DFT results

Formula  System  Theory  Remark  ¹¹⁵In nuclear quadrupole coupling constant [MHz]
bixbyite In2O3  Rh at the In position, charge +1, spin 1/2, on the In site with 6 O at a mean 2.18 Å, about Ci symmetry, nucleus: In with 6 O at 2.11 to 2.29 Å, 3.34 Å from the atom with the most spin, mean of 2 alike  DD-PBE0 on HSE06 geometries  the sign means little, as η is near 1  -153